Formula & Symmetry & Case & Method & Remark & Result \\
\hline
reaction in which peracetic acid oxidizes the Ge–Si bond of the SiGe model cluster Ge(GeH3)(SiH3)(OH)–SiH3 in water & - & 3 additional explicit water molecules, 1 M etchant, stepwise oxidation & r2SCAN-D4/SMD//B3LYP-D4 & this method missed its lab check; ωB97M-V's barriers for Ge and SiGe are far above those from measured etch rates & maximum Gibbs energy rise from the reactants or any minimum to a later transition state at 25 °C 70.7 kJ mol⁻¹; decadic logarithm of the Eyring–Polanyi rate per bond in s⁻¹ at 25 °C with etchant at 1 mol dm⁻³ 0.4 \\
wurtzite AlN doped with 16.7% Sc on the cation sites & - & (0001) layer biaxially strained by +1%, one Al40Sc8N48 quasirandom cell, no configurational averaging & LDA & not checked against measurements & basal-plane static dielectric constant at fixed strain 9.08; c-axis static dielectric constant, strain-clamped 11.97 \\
gas-phase reaction e + ScCl → Cl⁺ + Sc + 2e & - & - & B2GP-PLYP-D3(BJ)//ωB97X-D3(BJ) & not checked against measurements; a ground state's spin is unsure & thermodynamic energy threshold E_thr at 0 K 17.36 eV \\
bare TiN(100) surface & - & N atom (in N2; bonded to N) of reacted N2O (split into N2 (on Ti) and O (on Ti)), surface coverage 0.86 nm⁻² & RPBE ΔSCF on r2SCAN+rVV10 geometries & not checked against measurements; other products may be lower & N 1s core-level shift (CLS) in binding energy from N bonded to N in the free N2O molecule, after addition of the adsorbate-free work function -6.05 eV \\
N2H4* dissociation to NH2NH* and H* on the Mo(110) surface at a Cp precoverage of 2.3 nm⁻² & - & 1.75 nm² surface supercell & optB88-vdW//rev-vdW-DF2 & the same calculation in rev-vdW-DF2 missed its lab check on clean surfaces' barriers; the barrier may be too high, as the path starts above the reactants' lowest state & ETS − EIS, with the adsorbed reactant as initial state 0.62 eV; reverse reaction barrier with respect to separately adsorbed products 2.05 eV \\
Cu & Fm-3m & solute Mn on the (111) surface, unreconstructed, with the B step (close-packed, with a triangular microfacet), on the vicinal (332) surface with terraces 11.7 Å wide, one Mn per 7.6 Å of step, with Mn as an adatom on the terrace, in an hcp hollow & RPBE on rescaled PBEsol geometries & - & magnetic moment on the Mn atom 4.3 μ_B \\
dissociation of adsorbed CH3N into adsorbed CH3 and N on the Co/Si-terminated CoSi2(110) surface & - & - & optB88-vdW//rev-vdW-DF2 & not checked against measurements & ΔEr (each adsorbed species calculated separately) 0.50 eV \\
polar Pca2₁ ZrO2 with cation-site fractions of 12.5% Sc and 12.5% Ta & - & unstressed, one Zr24Sc4Ta4O64 special quasi-random structure, single-domain, long axis labelled 1, positive 3 along the polarization relative to the fluorite parent phase & HSE06 & not checked against measurements & elastic stiffness C44 88 GPa; elastic stiffness C55 77 GPa; elastic stiffness C66 119 GPa \\